Calculated properties

CH3 adsorbed on hydroxylated α-cristobalite SiO2(101) with 4.9 single Si–OH groups per nm², adsorbed without dissociation, 0.61/nm² by r2SCAN+rVV10 -> min. nonbonded d(C···H), C in adsorbate, H in surface 2.20 Å, largest change in carbon-hydrogen bond length on adsorption 0.003 Å
antipolar orthorhombic (Pbca) HfO2 doped with 6.25 cat.% Al, charge-compensated by oxygen vacancies on 1.56% of the O sites, polar-phase (001) in-plane lattice, ε_∥ = -1%, this phase in its lowest-energy epitaxial orientation, single quasirandom Hf30Al2O63 supercell by r2SCAN+rVV10 -> average AIM (Bader) charge of Al 2.60 e, average AIM (Bader) charge of Hf 2.72 e, average AIM (Bader) charge of O -1.38 e
Si(100)-(2×1), with one H on each dimer atom, Cl atom (bonded to Zr; one of 4 alike) of intact adsorbed ZrCl4, coverage 0.85 per nm² by r2SCAN ΔSCF on r2SCAN+rVV10 geometries (remark: not checked against measurements) -> ΔE_B(Cl 2p3/2) relative to Zr-bonded Cl in ZrCl4 gas -1.75 eV, Cl 2p3/2 initial-state shift vs. Zr-bound Cl in ZrCl4(g) -0.46 eV, Cl 2p3/2 BE shift due to final-state effects, referenced to Cl bound to Zr in ZrCl4 vapor -1.29 eV
amorphous In-Ga-Zn oxide (In:Ga:Zn = 10:1:1), O atom (neighbours Zn at 1.96 Å (which has 5 O), In at 2.11 Å (6 O), In at 2.13 Å (3 O); 3.06 Å from the defect) at an O vacancy holding one H (charge -1; as H on metal; the missing O was bonded to 3 In and 1 Zn; nearest metals In at 1.7 Å, In at 2.0 Å, In at 2.3 Å, In at 3.5 Å and In at 3.9 Å) by LAK ΔSCF on r2SCAN geometries (remark: not checked against measurements; a learned potential made the glass; it may ionize in a larger cell; metals trap two of the electrons, and in HSE06 such forms are almost never as stable as charge +1; without the cell's charged background, about 0.2 eV higher per unit of positive charge) -> E_B(O 1s) − ⟨E_B(O 1s, defect-free film)⟩ -0.36 eV
gaseous Ti(NMe2)2(OH)2, name: bis(dimethylamido)dihydroxotitanium by ωB97X-D3(BJ) -> stockholder (Hirshfeld) charge on Ti 0.58 e, algebraically smallest sum of Hirshfeld atomic charges over one N(CH₃)₂ ligand -0.10 e, maximum dimethylamido ligand charge (Hirshfeld) -0.07 e, lowest Hirshfeld charge on a single hydroxo ligand -0.21 e, max q_Hirshfeld(OH ligand) -0.20 e
reaction RhOF(g) + e⁻ → RhF⁺(g) + O(g) + 2e⁻ by r2SCAN-D4//ωB97X-D3(BJ) (remark: not checked against measurements) -> thermochemical onset at 0 K 13.54 eV
bare Ru(0001) surface, reaction [C4H7O]* + Hf(NMe2)4 → NMe2* + [C4H7O]Hf(NMe2)3* (Hf(NMe2)4 = tetrakis(dimethylamido)hafnium) at a full inhibitor layer of butanal (bound by butanal → C4H7O* + ½ H2; 3.8 per nm²), less one molecule per cell,, surface cell area 1.57 nm², p = 10 Pa by transition-state theory on optB88-vdW//r2SCAN+rVV10 (remark: not checked against measurements; from a constrained structure, not a true saddle; the product can fall back, so it assumes a further step that takes 1 s; with estimated vibrations) -> log10 of net reaction events per site per second at 150 °C, disregarding competing reactions -2.0, log10 of net reaction events per site per second at 250 °C, disregarding competing reactions -3.1, log10 of net reaction events per site per second at 350 °C, disregarding competing reactions -5.3
clean Cu(100) surface after uptake of 7.9 N atoms/nm², reaction N(g) → N(surface), cell area 1.01 nm² by rev-vdW-DF2//r2SCAN+rVV10 (remark: r2SCAN+rVV10 missed its lab check) -> avg. reaction energy, zero to current coverage -4.80 eV
Cu2O(100) with 5.6 bridging OH per nm² (a model of copper's native oxide), reaction Mo(C6H6)2 → C12H11Mo* + H* (by C-H scission), 1.43 nm² cell, gas at 10 Pa by transition-state theory on optB88-vdW//r2SCAN+rVV10 (remark: r2SCAN+rVV10 missed its lab check on sticking probabilities; a by-product's leaving isn't counted; a lower path may exist; a structure isn't fully relaxed; the product can fall back, so it assumes a further step that takes 1 s) -> log10 of net reaction events per site per second at 150 °C, disregarding competing reactions -7.3, log10 of net reaction events per site per second at 250 °C, disregarding competing reactions -5.8, log10 of net reaction events per site per second at 350 °C, disregarding competing reactions -5.5, log10 of net reaction events per site per second at 450 °C, disregarding competing reactions -6.3
CH3NCH on Rh(111) by optB88-vdW//rev-vdW-DF2 (remark: the same calculation in rev-vdW-DF2 missed its lab check) -> E_form (ref. CH4(g), NH3(g), H2(g)) 1.60 eV
the intermediate in the aqueous cleavage of the Ge-S bond of Ge(OH)3-SGeH3 (a cluster model of sulfur-passivated germanium) by HF2⁻, 3 further explicit waters, etchant at 1 mol/L, associative path; at this point: adduct by ωB97M-V/SMD//B3LYP-D4 -> Wiberg bond index of the Ge–S bond to the leaving group 0.90, IAO charge on the central Ge atom 1.52 e, IAO atomic charge on the departing S atom -0.48 e, Ge-F WBO (newly formed bond) 0.40
CF3 adsorbed on amorphous HfO2 with 6.7 OH per nm², coverage 0.84 per nm², intact by HSE06-D3//r2SCAN+rVV10 (remark: not checked against measurements; one small patch, and a learned potential made the glass) -> E_slab+ads − E_slab − E_ads,free -0.56 eV
CH2NH* → CHNH* + H* step on the Ni-terminated δ-Ni2Si(100) slab (axes b < a < c) by r2SCAN+rVV10//rev-vdW-DF2 (remark: the same calculation in rev-vdW-DF2 missed its lab check) -> activation energy from the adsorbed reactant 0.50 eV, transition-state energy relative to the gas-phase reactant -1.31 eV
CHCHC_ads → CHC_ads + CH_ads on the Co/Si-terminated (100) face of CoSi (areal density of preadsorbed Si = 16.2 nm⁻²), A = 1.17 nm² by optB88-vdW//rev-vdW-DF2 (remark: not checked against measurements; the surface itself rearranges; the layer rearranges into a lower form than its reference; the layer is metastable) -> reaction energy E_rxn, non-interacting separate adsorbates -0.65 eV
amorphous Ga-Zn oxide (Ga:Zn = 1:2), Zn atom (bonded to 4 O at 1.88 to 2.17 Å), defect-free, quenched sample 2 by HSE06 on r2SCAN geometries (remark: such values missed their lab check; a learned potential made the glass) -> C_Q (e²qQ/h) of ⁶⁷Zn 27.2 MHz
tetragonal (P42/nmc) HfO2 with Ti on 6.25% of the cation sites, clamped to the polar phase's (111) plane at -1% biaxial strain, in its own lowest orientation, one quasi-random Hf30Ti2O64 cell by HSE06 on r2SCAN+rVV10 geometries (remark: not checked against measurements; the tetragonal cell is distorted, and is tetragonal only on average) -> E_HOMO − E_HOMO(polar Pca2_1 film), anion-aligned -0.09 eV, CBO with respect to the polar Pca21 film, aligned at the anions 0.34 eV
gas-phase dissociation Rh(NMe2)2⁻ → Rh(NMe2)⁻ + NMe2 by ωB97M-V//ωB97X-D3(BJ) (remark: not checked against measurements; a ground state's spin is unsure; spin-contaminated) -> dissociation energy at 0 K 2.95 eV
bixbyite In2O3 in Ia-3, Zn on In's site, on the 24d site with 6 O neighbours at a mean 2.19 Å by r2SCAN with HSE06 band edges (remark: such peaks were too low in GaN; this method missed its lab check on levels) -> PL peak position for radiative electron capture by the 0 charge state 0.81 eV
the reaction 2 PtCl2(CO)2(g) + 4 Si2Cl6(g) → Pt2Si(s) + 7 SiCl4(g) + 4 CO(g) by rev-vdW-DF2 (remark: this method missed its lab check, putting depositions too far uphill) -> ΔE_rxn (electronic) -3.08 eV, reaction free energy ΔG(T = 200 °C, p_i = 1 bar for each gas) -6.22 eV, reaction free energy ΔG(T = 300 °C, p_i = 1 bar for each gas) -6.80 eV, reaction free energy ΔG(T = 400 °C, p_i = 1 bar for each gas) -7.36 eV
gas-phase dissociative ionization e⁻ + GaMe2(OSiMe3) → GaMe2 + OSiMe3⁺ (rearranged) + 2 e⁻ by B2GP-PLYP-D3(BJ)//ωB97X-D3(BJ) (remark: not checked against measurements) -> thermochemical onset at 0 K 10.88 eV
gaseous Me2SO⁺, doublet, cation of: dimethyl sulfoxide by ωB97X-D3(BJ) -> Hirshfeld charge on each CH3 group 0.28 e, stockholder (Hirshfeld) charge on S 0.54 e, stockholder (Hirshfeld) charge on O -0.10 e, Hirshfeld spin population per CH3 group 0.08, Hirshfeld N_α − N_β for the S atom 0.38, Hirshfeld N_α − N_β for the O atom 0.46
amorphous TiO2, one Ar atom, at one cell's lowest site, centred 2.11 Å from the nearest atom of the undisturbed glass, closest contact Ar to O 2.61 Å by r2SCAN+rVV10 (remark: not checked against measurements; a learned potential made the glass) -> solution energy (relative to the free gas, negative if bound) 1.14 eV, solution-energy zero-point correction ΔE_ZPE 0.03 eV
NbI5 + SiF2 → Nb(SiF2I)I4 (insertion, gas phase) by PW6B95-D3(BJ)//ωB97X-D3(BJ) (remark: the same calculation in ωB97M-V missed its lab check on transition metals' reaction enthalpies) -> H(products) − H(reactants) at 298 K -144.1 kJ/mol
HfZrO4 in Pc, Ti on Hf's site, polar orthorhombic phase, Hf and Zr in alternate (001) planes, charge +2, spin 1, about C1 symmetry, nucleus: O with 1 Ti at 1.94 Å, 2 Zr at 2.16 to 2.36 Å and 1 Hf at 2.31 Å, 2.66 Å from the atom with the most spin by DFT-HSE06 (remark: a lower, rearranged state exists) -> ¹⁷O Fermi contact term -2.74 MHz, anisotropic ¹⁷O hyperfine coupling constant b (A∥ = a + 2b) -2.71 MHz, e²qQ/h for ¹⁷O 1.33 MHz, η_Q 0.52, integrated spin magnetization in the atom's Voronoi volume 0.029 electrons, net s-electron spin within the atom's projector augmented-wave sphere 0.001 electrons